When the band of the umbrella of CH3 bonded to Si (2 modes per cell) at the reacting site after the step N-H* + SiMe3(NMe2) → N-SiMe2(NMe2)* + CH4 on β-Si3N4(0001) with NH2 and NH coverages of 6.0 and 6.0 nm⁻² (1.5 nm² per periodic cell) is calculated with PBEsol (remark: not checked against measurements; the product may have lower forms; rough, from few k-points), the I_IR per cell (in-plane, x + y) is 130 km/mol.
When the etch step (*Ge)2(*GeBr)GeBr + HBr(g) → (*Ge)(*GeBr)GeBr2 + *GeH (HBr breaking the Ge-Ge back bond) on (100) germanium with a 2×1 dimer reconstruction and every dimer atom singly Br-terminated (A_cell = 1.28 nm²) is calculated with HSE06-D3(BJ)//r2SCAN+rVV10 (remark: not checked against measurements), the ΔE_ads prior to reaction (< 0 when bound) is -0.23 eV and the relative energy of the product (separated reactants = 0) is 0.48 eV.
When Co on Si's site in diamond cubic Si in Fd-3m (charge 0, spin 1/2, about C3v symmetry, nucleus: Co with 4 Si at 2.31 to 2.33 Å, part of the defect and with the most spin) is calculated with HSE06 (remark: transition-metal guests' couplings missed their lab check; not fully relaxed; may be spin-contaminated; the orbital term is left out, and may be large), the ⁵⁹Co HFC principal value A_ii of least magnitude is 54.9 MHz, the ⁵⁹Co principal hyperfine coupling constant (second largest in magnitude) is -176 MHz, the largest-magnitude principal value of the ⁵⁹Co hyperfine tensor is -176 MHz and the core-polarisation part of A_iso(⁵⁹Co) is -447 MHz.
We ran scalar-relativistic PBE0 on a single gas-phase pair of neutral Cl and Cd atoms (lowest-energy electronic solution found, vs. two non-interacting atoms) (remark: not checked against measurements) and found that its potential energy of interaction with the atoms 1.3 Å apart is 33.87 eV, its potential energy of interaction with the atoms 1.4 Å apart is 21.88 eV, its potential energy of interaction with the atoms 1.5 Å apart is 13.65 eV, its potential energy of interaction with the atoms 1.6 Å apart is 8.025 eV, its potential energy of interaction with the atoms 1.8 Å apart is 1.701 eV and its potential energy of interaction with the atoms 2 Å apart is -0.967 eV.